Task: estimate the r2SCAN result for a (001)-oriented double perovskite Sr2GdRuO6 surface.
Answer: surface energy 1.14 J/m²

Task: estimate the r2SCAN+rVV10 result for a (111)-oriented Ba3PbCl4F4 surface in P4mm.
Answer: surface energy 0.54 J/m²

Q: What does r2SCAN give for a (01-1)-oriented DyPSe4 surface in P-1?
A: The surface energy is 0.09 J/m².

Task: estimate the r2SCAN+rVV10 result for a (100)-oriented Ga2TeSe2 surface in Cc.
Answer: surface energy 0.53 J/m²

Task: estimate the r2SCAN result for a (20-1)-oriented KAlTi3O8 surface in Cm.
Answer: surface energy 0.63 J/m²

Q: What does r2SCAN+rVV10 give for a (0001)-oriented Bi2SiSe4 surface in R3m?
A: The surface energy is 0.16 J/m².

Task: estimate the r2SCAN result for a (10-10)-oriented Co7Ni2 surface in P-31m.
Answer: surface energy 2.59 J/m²

Task: estimate the r2SCAN+rVV10 result for the (11-20) surface of Ga3O3(PO4) in R3m.
Answer: surface energy 2.13 J/m²